Simulation summary

- Al3GaN3P [Cm, no. 8], under biaxial strain of -3% in the (010) plane: r²SCAN (remark: without LO-TO splitting) top zone-centre optical mode 697 1/cm
- strontium metaborate [Cccm, no. 66], lattice parameters set to CaB2O4 values: r²SCAN (remark: without LO-TO splitting) top zone-centre optical mode 1271 1/cm
- Al4Se2SiSn [I-4, no. 82]: GGA-PBEsol (remark: doubtful) total (electronic + ionic) dielectric constant 15.0
- titanium tantalum carbide Ti3TaC [Pm-3m, no. 221]: HSE (remark: without LO-TO splitting) top zone-centre optical mode 607 1/cm